DFT results

- InLaOSe2 in Aem2, orthorhombic, (110) surface plane, 10.6 Å thick film: HISS theoretical band gap 2.9 eV
- SnGaRu2Sc4 in R-3m, rhombohedral, neutral Sn vacancy defect, 32-atom cell, chemical potentials of the pure elements: PET-OMAD-S (machine-learned potential) formation energy 1.6 eV
- Ga5Al2P7 in R3m, neutral Li interstitial, 42-atom cell: DFT-LDA (remark: doubtful) net spin moment of the cell 0.000 μB, largest spin moment on one atom 0.000 μB
- Sc5Fe in C2/m, (110) surface, 12.2 Å film: GGA-PBEsol density of states within about 0.2 eV of the Fermi level 1.462 states/eV per atom